The reaction C3H7Cl2Si* + H2 → C3H8Cl2Si + H* at a full inhibitor layer of trichloro(propyl)silane (bound by Si(nPr)Cl3 + H* → SiC3H7Cl2* + HCl; 2.7 per nm²) on a-Al2O3 with an OH site density of 7.2 sites/nm² (lateral cell area 1.11 nm², under 10 Pa of gas) was studied in transition-state theory on optB88-vdW//r²SCAN+rVV10 (remark: r2SCAN+rVV10 missed its lab check on layers' densities and losses; a higher saddle may lie on the way; one patch of a glass that a learned potential made; other bonds change too; the slab has a lower form), where its Arrhenius activation energy of the reaction from the adsorbed state at 250 °C equals 2.19 eV, its common logarithm of the forward reaction rate coefficient (per second, from the adsorbed state) at 250 °C equals -11.0, its log10(k_rev/s⁻¹) at 250 °C equals 5.3 and its decadic logarithm of the reaction probability per incident molecule at 250 °C equals -23.0.